DFT-HSE06 predicts that substitutional Sn on the Hf site neighboring substitutional Si on the Hf site in baddeleyite-type hafnium oxide (charge +1, spin 1/2, about C1 symmetry, nucleus: O with 1 O at 2.14 Å and 3 Hf at 2.14 to 2.18 Å, with the most spin) has an atomic p spin population ρp (PAW sphere) of 0.518 electrons.
DFT-HSE06 predicts that Cl on O's site next to Li on Ga's site in beta-Ga2O3 in C2/m (charge +1, spin 1, on the Ga site with 4 O at a mean 1.84 Å and the O site with 3 Ga at a mean 1.91 Å, about Cs symmetry, nucleus: Li with 3 O at 1.78 to 1.84 Å and 1 Cl at 2.24 Å, part of the defect, 1.84 Å from the atom with the most spin) has an atomic p spin population ρp (PAW sphere) of -0.002 electrons.
DFT-HSE06 gives substitutional Hf on the Al site neighboring substitutional F on the O site in theta-alumina (charge -1, spin 1/2, on the O site with 3 Al at a mean 1.83 Å and the Al site with 6 O at a mean 1.93 Å, about C1 symmetry, nucleus: O with 3 Al at 1.74 to 1.87 Å, 3.46 Å from the atom with the most spin) an atomic p spin population ρp (PAW sphere) of 0.010 electrons.